DFT results

Task: estimate the GGA-PBE result for Cu2CaO2 [I41/amd, no. 141] (-2% biaxial strain in the (001) plane) (remark: doubtful).
Answer: strain perpendicular to the (001) plane 1.396 %

Q: What does GGA-PBE give for GeSi7 [I-42m] (-0.5% biaxial strain in the (001) plane)?
A: The strain perpendicular to the (001) plane is 0.369 %.